First-principles data

1. Ba<sub>2</sub>PbTiO<sub>6</sub> (barium lead titanium oxide) in Fm-3m, +1% isotropic strain within the (001) plane: GLLB-SC (remark: doubtful) mean electron mass 0.43 m_e